First-principles data

We ran r2SCAN+rVV10 on initially bare cubic TaN(100), after replacing 7.8 N per nm² by 2 O each (0.77 nm² surface cell) (remark: a rebuilt layer, which a real surface needn't reach; from a provisional projection; r2SCAN+rVV10's magnetism here may be an artefact; the slab may be too thin; the starting surface has a lower form) and found that its mean ICOHP of the intact back bonds to N before the modification (surface Ta bonded to 1 O of the added atoms) is -3.33 eV and its mean ICOHP of the intact back bonds to N after the modification (surface Ta bonded to 1 O of the added atoms) is -3.52 eV.

When a Cr monomer on Pd(100) is calculated with transition-state theory on RPBE with PBEsol's prefactor (remark: the same calculation in r2SCAN+rVV10 missed its lab check on barriers; the slab's magnetism may be an artefact; the prefactor is assumed, and may be tenfold off), the rate per path of exchange with a surface atom (25 °C) is 8e+06 s⁻¹, the rate per path of exchange with a surface atom (100 °C) is 1.1e+08 s⁻¹, the rate per path of exchange with a surface atom (250 °C) is 2.3e+09 s⁻¹ and the rate per path of exchange with a surface atom (400 °C) is 1.3e+10 s⁻¹.